Task: estimate the r2SCAN meta-GGA result for Ca3Ag2 (space group Immm, orthorhombic).
Answer: ħω_p 4.68 eV, rms band velocity at the Fermi level 5.90 ×10⁵ m/s, interconnect figure of merit ρλ 14.4 ×10⁻¹⁶ Ω m², smallest principal plasma frequency 3.37 eV, maximum Drude plasma frequency 5.32 eV and product of bulk resistivity and mean free path (ρ_0λ) along the optimal axis 11.9 ×10⁻¹⁶ Ω m²

Q: What does r2SCAN meta-GGA give for Al8C3N4 (space group R-3m, rhombohedral)?
A: The real permittivity ε′ at 633 nm is 4.9 and the imaginary relative permittivity (2nk) at 633 nm is 0.16.

Q: What does r²SCAN+U give for LaCoB3O7 (space group Cmme, orthorhombic)?
A: The number of 5d electrons per lanthanum atom in filled states is 1.0, the band center ε_5d − E_VBM of occupied La states is -4.18 eV, the number of 4f electrons per lanthanum atom in filled states is 0.2, the band center ε_4f − E_VBM of occupied La states is -3.03 eV, the number of 3d electrons per cobalt atom in filled states is 7.2 and the band center ε_3d − E_VBM of occupied Co states is -2.45 eV.

Task: estimate the r2SCAN meta-GGA result for TiRhAl (space group P6_3/mmc, hexagonal).
Answer: real permittivity ε′ at 633 nm -7.0 and imaginary relative permittivity (2nk) at 633 nm 25

Task: estimate the r2SCAN meta-GGA result for Sr3RuN3 (space group P6_3/m, hexagonal).
Answer: density of states at the Fermi energy 0.18 per eV per atom

Q: What does r2SCAN meta-GGA give for Ba2InNbO6 (space group P4/mmm, tetragonal)?
A: The number of 5p electrons per barium atom in filled states is 5.9, the band center ε_5p − E_VBM of occupied Ba states is -11.61 eV, the number of 5s electrons per indium atom in filled states is 0.5, the band center ε_5s − E_VBM of occupied In states is -5.90 eV, the number of 5p electrons per indium atom in filled states is 0.7 and the band center ε_5p − E_VBM of occupied In states is -3.95 eV.

Task: estimate the r²SCAN+rVV10 shifted to the HSE06 gap result for C18H9BO3 (space group C2/c).
Answer: refractive index in the long-wavelength limit 1.97, high-frequency relative permittivity 3.90, n(589 nm) 2.07, Δn(λ → ∞) 0.624, 589 nm birefringence 0.732 and Abbe number 12

Q: What does HSE06 hybrid DFT give for Co2F5 (space group Cc)?
A: The calculated minimum direct band gap is 2.08 eV.

Task: estimate the r²SCAN+U shifted to the HSE06 gap result for MnSnSbO6 (space group C2/c, monoclinic).
Answer: refractive index in the long-wavelength limit 2.14, high-frequency relative permittivity 4.57, n(589 nm) 2.29, Δn(λ → ∞) 0.048, 589 nm birefringence 0.052 and direct optical absorption onset E_onset at 1 μm⁻¹ 2.47 eV

Task: estimate the r²SCAN+rVV10 result for Ba2In2As2P (space group C2/m, monoclinic).
Answer: principal component of the electric field gradient at the phosphorus site 9.38 ×10²¹ V/m² and EFG asymmetry parameter η at the P site 0.52

Q: What does r²SCAN+rVV10 give for C5H5N6NaO (space group P21/c)?
A: The calculated energy gap is 3.71 eV.

Task: estimate the r2SCAN meta-GGA result for GaSi64 (space group P-43m, cubic).
Answer: bulk modulus B 95 GPa